{"compound": "Sc₃SnN (100) surface", "space_group": "Pm-3m, cubic", "method": "r2SCAN", "surface energy γ [J/m²]": 1.2}
{"compound": "4-coordinated vacancy neighboring one dopant atom in Y-doped polar HfO₂ for Δμ(O) = −2 eV", "method": "VASP (PBEsol, Makov-Payne)", "thermal trap depth of the first electron [eV]": 1.68, "optical trap depth E_opt for the first electron [eV]": 2.83, "effective U [eV]": 0.305}
{"compound": "Ga₅Al(BO₃)₆", "space_group": "P-3, trigonal", "method": "r2SCAN", "volume per atom [Å³/atom]": 8}
{"compound": "Tl₃AsS₄ (100) surface", "space_group": "I-43m, cubic", "method": "HSE06, with the vacuum from r2SCAN+rVV10", "ionisation energy (IE) of the most stable crystal face calculated with HSE06 [eV]": 5.93, "E_vac − E_C (HSE06) [eV]": 3.97}
{"compound": "B in Si(001) at −2.3% strain under Sb at Δμ = −0.02 eV", "method": "Our DFT code (r2SCAN)", "surface energy γ [J/m²]": 0.340, "clearing potential Δμ_clear [eV]": -1.01, "distance in Δμ to the closest phase boundary [eV]": 0.99, "seg. energy [eV]": 0.538}
{"compound": "RbKSi₂H₆", "space_group": "R-3m, rhombohedral", "method": "HSE06", "computed smallest direct gap [eV]": 3.60}
{"compound": "HfZr₂ (21-31) surface", "space_group": "P-6m2, hexagonal", "method": "r2SCAN", "surface energy γ [J/m²]": 2.0}
{"compound": "Rb₂PbTe₂", "space_group": "Pnma, orthorhombic", "method": "r2SCAN+rVV10", "net magnetization [μ_B/atom]": 0.0}
{"compound": "BaTa₂O₆", "space_group": "P4/mmm, tetragonal", "method": "r2SCAN+rVV10", "net magnetization [μ_B/atom]": 0.0}
{"compound": "ZrAsSe", "space_group": "P4/nmm", "system": "(001) surface", "method": "r2SCAN+rVV10", "work function Φ [eV]": 4.6}
{"compound": "Pd3PtSe", "space_group": "Cmcm", "method": "r2SCAN", "density [g/cm^3]": 11.24, "energy relative to the most stable decomposition products [meV atom⁻¹]": 54, "crystal binding energy relative to isolated atoms [eV atom⁻¹]": 4.23, "electronic density of states at the Fermi level N(E_F) [per eV per atom]": 0.96}
{"compound": "IF₅", "space_group": "Cm, monoclinic", "method": "vdW-DF-cx", "density [g/cm^3]": 3.51, "energy relative to the most stable decomposition products [meV atom⁻¹]": 14, "measured": "IF5 (C2/c): density 3.75 g/cm³ (273 K)"}